compound & space group & case & functional & result \\
\hline
hexagonal Mg$_{2}$NiSi(10-10) surface & P6$_{3}$/mmc & 3.5 Å film & r2SCAN+rVV10 & work function 2.7 eV \\
monoclinic Mg$_{2}$Rh & C2/m & - & MVS & calculated band gap 0.0 eV \\